## regular Si-Si bond + Cl near the SiO<sub>2</sub>/Si(001) interface (model 3), 1.6 Å into the Si from interface 1
hybrid DFT (HSE06) results
remark: one site in one model; the passivant doesn't stay bonded at the defect; the defect moves or rebonds away from this site; its depth differs with its charge; not checked against measurements
E<sub>bind</sub> of Cl (isolated-atom reference, positive = stable against loss of the atom), same charge 0 with and without the atom: 1.41 eV
binding energy E<sub>b</sub> with respect to a free Cl atom (E<sub>F</sub> at Si mid-gap, E<sub>b</sub> > 0 if bound): 1.41 eV

## Ge(111), with one H on each top Ge atom, ordered monolayer of the alkene C10H20 (Ge-H* + R-CH=CH2 → Ge-CH2CH2R*, R = octyl), 3.61 molecules per nm², 1 per cell
r2SCAN+rVV10 on rev-vdW-DF2 geometries results
remark: this kind of calculation missed its lab check; such changes were mostly too negative
work function change upon coating (vacuum level shift, no band bending): -0.71 eV

## clean Al(111), band of the rock of CH3 bonded to Si (the lower in wavenumber of 2 such; 3 modes per cell) at the reacting site after the step SiMe3* → SiMe2* + Me* (earlier: SiMe3(NMe2) dissociates at its bond to NMe2), 1.1 nm² cell
r2SCAN+rVV10 results
remark: such values missed their lab check in r2SCAN+rVV10; the product may have lower forms
harmonic vibrational frequency (intensity-weighted average): 757 1/cm
ω<sub>harm</sub> (D in place of H): 594 1/cm

## excess Be atom in non-crystalline Ru<sub>72</sub>B<sub>28</sub>, relaxed from the largest voids, mean over sites
RPBE on r2SCAN geometries results
remark: not checked against measurements; a learned potential made the glass
solution energy relative to bulk Be: -0.59 eV
saddle-point energy of the lowest-barrier hop relative to bulk Be: 0.57 eV

## amorphous phase of La<sub>2</sub>Si<sub>2</sub>O<sub>7</sub>, reaction Si-O + H2 → Si-H + H-O of one molecule with one Si-O bond, at one 1.63 Å bond picked as typical, with the attacked Si bonded to 4 O, and the leaving O to 1 Si and 2 La at angles of 103° and 134° to the bond, at the transition state
r2SCAN+rVV10 results
remark: a learned potential made the glass; other bonds change too; the highest of 2 saddles
imaginary normal-mode frequency with the remainder of the glass matrix immobilized: 320 1/cm
internuclear distance r between the attacked silicon and the leaving oxygen: 1.72 Å
distance between the attacked Si and the attacking H of the molecule: 2.12 Å
r(attacking H···transferred H): 1.37 Å
interatomic distance between the departing O and the migrating H: 1.02 Å

## sapphire (Al<sub>2</sub>O<sub>3</sub>), hydrogen at an interstitial site adjacent to an yttrium-for-aluminum substitution, charge 0, spin 1/2, about C1 symmetry, nucleus: Al with 6 O at 1.87 to 1.97 Å and 1 H at 1.91 Å, 1.91 Å from the atom with the most spin
hybrid DFT (HSE06) results
remark: this charge is never the stable one
atomic spin population (Voronoi partitioning): 0.004 electrons
atomic s spin population ρ<sub>s</sub> (PAW sphere): -0.003 electrons
d-projected spin magnetization within the atom's PAW sphere: 0.006 electrons

## reaction Rh(cod)(Cp)* + H* → Rh(cod)* + CpH* on Rh(100), cod: 1,5-cyclooctadiene
RPBE//rev-vdW-DF2 results
remark: the path may rise further; only an estimate, as no saddle converged
E<sub>a</sub> relative to separately adsorbed reactants: 0.20 eV

## the reaction Al(CH3)3Cl* + RuCl3* → Al(CH3)2Cl* + Ru(CH3)Cl3* on Al/Ru-terminated RuAl(110)
RPBE//rev-vdW-DF2 results
remark: this method puts whole depositions too far uphill
energy of reaction with all species adsorbed separately: -1.61 eV

## the reaction MoF2* → MoF* + F* on Mo/Si-terminated tetragonal MoSi2(110)
r2SCAN+rVV10//rev-vdW-DF2 results
remark: the same calculation in rev-vdW-DF2 missed its lab check
forward barrier E<sub>a</sub>,fwd, referenced to the adsorbed reactant: 1.03 eV

## InSb (F-43m) with Ge on 1.56% of the Sb sites (2.3×10²⁰ cm⁻³), periodic array of neutral dopants, at the undoped r2SCAN+rVV10 lattice
DFT (r2SCAN) results
remark: the same calculation in HSE06 missed its lab check
relative change in the optical effective mass due to spin-orbit coupling for the undoped host at the same hole density in the rigid-band approximation: 20 %

## an extra Mn atom in organosilicate glass (SiCOH) with one methyl group to each Si, charge 0, mean over cells
DFT (r2SCAN) results
remark: the glass is a bond-switching model
Bader charge of manganese (Mn) at the beginning of the diffusion hop: 1.21 e
M<sub>tot</sub> (initial state of migration): 5 μ_B
Mn nearest-neighbor distance before migration: 1.69 Å
strain energy of the glass in the initial state of migration: 5.19 eV

## an O vacancy near the interface of SiO2 on relaxed Si0.25Ge0.75(001), 3.1 Å into the amorphous SiO2 from interface 1, at a site bonded to 2 Si, Fermi level at the VBM of Si0.25Ge0.75, against O2 molecules
DFT (r2SCAN) results
remark: one site in one model; not converged with the cell's size; not checked against measurements
formation energy (q = +2): 9.55 eV
formation energy (q = +1): 8.56 eV

## tetragonal (P42/nmc) Hf0.25Zr0.75O2 with Ti on 3.12% of the cation sites, stress-free, one quasi-random Zr24Hf7TiO64 cell
r2SCAN+rVV10 results
mean Ti charge state from Bader partitioning, positive for electron loss: 2.32 e
mean Zr charge state from Bader partitioning, positive for electron loss: 2.70 e
mean Hf charge state from Bader partitioning, positive for electron loss: 2.74 e
mean O charge state from Bader partitioning, positive for electron loss: -1.35 e

## Si vacancy near the interface of nitrided SiO<sub>2</sub> on the polar faces of 4H-SiC, 0.6 Å into the 4H-SiC from interface 1, the Si face, (0001), of 4H-SiC against nitrided SiO2, at a site bonded to 3 C + 1 N
TASK results
remark: one site in one model; the same calculation in HSE06 missed its lab check
-2/-3 trap level above the valence band edge of 4H-SiC: 2.58 eV

## the aqueous oxidation of the Si-H bond of SiH(OH)2-H by H2O2, 3 further explicit waters, etchant at 1 mol/L, one-step oxidation
ωB97M-V/SMD//B3LYP-D4 results
remark: this method missed its lab check
electronic part (gas phase) of the Gibbs activation barrier at 25 °C: 118.5 kJ/mol
implicit solvation term in ΔG‡ (25 °C): -49.9 kJ/mol
zero-point component ΔE<sub>ZPE</sub> of the Gibbs activation energy at 25 °C: 2.0 kJ/mol
thermal enthalpy contribution to the Gibbs free energy of activation at 25 °C: 0.0 kJ/mol
entropy correction (-TΔS) to the Gibbs activation energy at 25 °C: 45.3 kJ/mol

## amorphous In-Ga-Zn oxide (In:Ga:Zn = 5:1:6), O atom (of those within 4 Å) whose 1s level changes most at an O vacancy holding one H (charge -1; with two electrons trapped on metals)
HSE06 on r2SCAN geometries results
remark: such values missed their lab check; a learned potential made the glass; most sites may ionize in a larger cell; some sites aren't minima in HSE06; some sites include a lasting rearrangement of the glass; most sites are probably less stable than at charge +1
mean magnitude of the ¹⁷O quadrupolar coupling constant C_Q over 28 sites: 3.30 MHz
smallest absolute ¹⁷O NQCC (C_Q) of 28 oxygen sites: 1.63 MHz
largest absolute ¹⁷O quadrupole coupling constant C_Q among 28 sites: 5.69 MHz
1σ variation over 28 sites in the unsigned ¹⁷O NMR quadrupolar coupling C_Q: 1.32 MHz

## beta-Ga<sub>2</sub>O<sub>3</sub> (C2/m, #12), hafnium-for-gallium substitution adjacent to a calcium-for-gallium substitution, charge 0, on the Ga site with 6 O at 1.94 to 2.07 Å, atom: Ca with 6 O at 2.16 to 2.35 Å, part of the defect
PBEsol ΔSCF on r2SCAN geometries results
remark: such values missed their lab check, which had only other elements
Ca 2p core-level shift with respect to Ca_Ga in the -1 charge state: 0.48 eV

## monoclinic ZrO2 (P21/c), Mg on Zr's site next to N on O's site, charge 0, spin 1/2, on the O site with 3 Zr at a mean 2.09 Å, about C1 symmetry, nucleus: O with 3 Zr at 2.15 to 2.22 Å and 1 Mg at 2.28 Å, 2.68 Å from the atom with the most spin
PBEsol on HSE06 geometries results
a<sub>iso</sub>(¹⁷O): -6.50 MHz
anisotropic ¹⁷O hyperfine coupling constant b (A∥ = a + 2b): -3.71 MHz
atomic spin population (Voronoi partitioning): 0.023 electrons

## gas-phase oxidative addition MoHCp(CO)2 + SiH2Cl2 → MoH(SiH2Cl)CpCl(CO)2
r2SCAN-D4//ωB97X-D3(BJ) results
remark: the same calculation in ωB97M-V missed its lab check on activation energies
298 K activation enthalpy for the singlet channel measured from the separated-reactant asymptote: -53.3 kJ/mol

## V_O in amorphous Sn-Zn-O (Sn:Zn = 2:1 at. ratio), mean over sites
HSE06 (relaxed in HSE06) results
remark: a learned potential made the glass; not checked against measurements; the RPA puts such levels lower in energy; some of its traps are shallow in r2SCAN, and may ionise in a larger cell
(+2/0) CTL below the CBM: -0.37 eV
E<sub>C</sub> − ε(+2/0) after any downhill hop in each charge state: -0.56 eV
depth of the +2/0 charge-transition level below the conduction-band minimum, same site for both charge states: -0.08 eV

## amorphous oxide of In and Ga in the atomic ratio 1:2, O atom (bonded to 1 In and 2 Ga; 3.91 Å from the defect) at interstitial H (charge -1; as a hydroxyl; nearest metals Ga at 2.5 Å, Ga at 2.6 Å, In at 2.6 Å, Ga at 2.8 Å and In at 2.8 Å)
DFT (r2SCAN) results
remark: not checked against measurements; a learned potential made the glass; metals trap two of the electrons, and in HSE06 such forms are almost never as stable as charge +1; includes a lasting rearrangement of the glass; without the cell's charged background, about 0.2 eV higher per unit of positive charge; with the core hole its sign may differ
initial-state O 1s core-level shift (CLS) from the mean O binding energy in the defect-free film: -0.11 eV
O 1s binding energy shift without final-state effects, relative to the same atom in the absence of the defect: -0.10 eV

## reaction H2O* + O* → 2 OH* on Al/Cu-terminated η2-CuAl(001) (axes b < c < a)
harmonic transition-state theory on rev-vdW-DF2 results
remark: this method missed its lab check on barriers
log10 of the forward reaction rate per site in s⁻¹ at unit coverages and 200 °C: 11.5
log10 of the forward reaction rate per site in s⁻¹ at unit coverages and 300 °C: 11.7
log10 of the forward reaction rate per site in s⁻¹ at unit coverages and 400 °C: 11.8
300 °C reverse rate constant per site at unit coverages, log10(k/s⁻¹): 4.6

## rhombohedral LaAlO3 (R-3c), Si on O's site
DFT (r2SCAN) results
nearest-neighbour Si–Al distance, charge state -2: 2.18 Å
displacement of Si from the lattice site in charge state -2: 0.04 Å

## amorphous In-Zn oxide (In:Zn = 5:1), O atom (bonded to 2 In and 2 Zn; 2.59 Å from the defect) at an O vacancy (charge +2; the missing O was bonded to 4 In; nearest metals In at 2.3 Å, In at 2.7 Å, In at 2.7 Å, In at 2.8 Å and In at 3.4 Å)
LAK on r2SCAN geometries results
remark: such values missed their lab check; a learned potential made the glass
C_Q(¹⁷O): -1.40 MHz